Formula, System, Functional, Remark, Result
ZnSe (space group F-43m) doped with 3.4×10²⁰ cm⁻³ Cl occupying 1.56% of the Se sublattice, "neutral dopants arranged periodically, fixed undoped r2SCAN cell, without spin-orbit interaction", TASK on r2SCAN geometries, not checked against measurements, Fermi energy measured from the bottom of the conduction band for rigid filling of the undoped host bands with as many electrons 0.766 eV; rigid-band DOS at E_F of the host at the same n-type carrier concentration 9.4e+20 per eV per cm³
crystalline InGaZnO4 (R3m) at a substitutional Lu doping level of 1.4×10²¹/cm³ (Zn-site fraction 11.1%), "Ga and Zn ordered into separate layers, periodic impurities in the neutral charge state, lattice vectors from r2SCAN before doping, SOC off", HSE06 on r2SCAN geometries, not checked against measurements, Fermi energy measured from the bottom of the conduction band for rigid filling of the undoped host bands with as many electrons 1.329 eV; rigid-band DOS at E_F of the host at the same n-type carrier concentration 2e+21 per eV per cm³
InSb (space group F-43m) doped with 4.5×10²⁰ cm⁻³ Si occupying 3.12% of the In sublattice, "periodically repeated neutral impurity, at the pure host's r2SCAN+rVV10 lattice constants, SOC not included", LAK on r2SCAN geometries, not checked against measurements; the Fermi level is uncertain; the sampled k-points may miss some valleys, electron Fermi energy referenced to the conduction band edge 0.935 eV
Zn2SnO4 (P4122) with 1.56% of the O atoms replaced by F (7.7×10²⁰ cm⁻³), "periodic array of neutral dopants, site beside 3 Zn and 1 Sn, at the undoped r2SCAN lattice, site symmetry 1, no SOC", TASK on r2SCAN geometries, "not checked against measurements; another form is close in energy, and other methods may prefer it", electron Fermi energy referenced to the conduction band edge 0.879 eV
AlP (space group F-43m) doped with 7.6×10²⁰ cm⁻³ Se occupying 3.12% of the P sublattice, "neutral dopants arranged periodically, fixed undoped r2SCAN cell, without spin-orbit interaction", r2SCAN, not checked against measurements, electron Fermi energy referenced to the conduction band edge 0.333 eV
BAs (space group F-43m) doped with 5.7×10²⁰ cm⁻³ Ge occupying 1.56% of the B sublattice, "neutral dopants arranged periodically, fixed undoped r2SCAN cell, without spin-orbit interaction", HSE06 on r2SCAN geometries, not checked against measurements, E_F − E_C (undoped host with the same number of electrons in jellium) 0.206 eV
ZnO (P63mc) with P on 1.39% of the Zn sites (5.9×10²⁰ cm⁻³), "periodic array of neutral dopants, at the undoped r2SCAN lattice, site symmetry 3m, no spin-orbit coupling", r2SCAN, not checked against measurements; the Fermi level is uncertain, electron Fermi energy referenced to the conduction band edge 1.469 eV
AlP (space group F-43m) doped with 3.8×10²⁰ cm⁻³ Te occupying 1.56% of the P sublattice, "neutral dopants arranged periodically, fixed undoped r2SCAN cell, without spin-orbit interaction", LAK on r2SCAN geometries, not checked against measurements, Fermi energy measured from the bottom of the conduction band for rigid filling of the undoped host bands with as many electrons 0.214 eV; rigid-band DOS at E_F of the host at the same n-type carrier concentration 2.9e+21 per eV per cm³
"Se-doped BP (F-43m, 6.25% of P sites substituted, 2.7×10²¹ cm⁻³)", "neutral dopants arranged periodically, fixed undoped r2SCAN cell, without spin-orbit interaction", TASK on r2SCAN geometries, not checked against measurements, Fermi energy measured from the bottom of the conduction band for rigid filling of the undoped host bands with as many electrons 0.496 eV; rigid-band DOS at E_F of the host at the same n-type carrier concentration 8.7e+21 per eV per cm³
heavily Hf-doped GaN (P6₃mc) at a doping level of 6.1×10²⁰ cm⁻³ (1.39% of Ga replaced), "neutral dopants arranged periodically, fixed undoped r2SCAN cell, without spin-orbit interaction", LAK on r2SCAN geometries, not checked against measurements, electron Fermi energy referenced to the conduction band edge 0.914 eV
Ia-3 In2O3 with 4.8×10²⁰ H atoms/cm³ occupying 1.04% of the O positions, "neutral dopants arranged periodically, fixed undoped r2SCAN cell, without spin-orbit interaction", r2SCAN, not checked against measurements, Fermi energy measured from the bottom of the conduction band for rigid filling of the undoped host bands with as many electrons 0.845 eV; rigid-band DOS at E_F of the host at the same n-type carrier concentration 1.1e+21 per eV per cm³
cubic BN (F-43m) with Ge at 6.25% of the B positions and a dopant density of 5.3 × 10²¹ /cm³, "neutral dopants arranged periodically, fixed undoped r2SCAN cell, without spin-orbit interaction", TASK on r2SCAN geometries, not checked against measurements, E_F − E_C (undoped host with the same number of electrons in jellium) 1.211 eV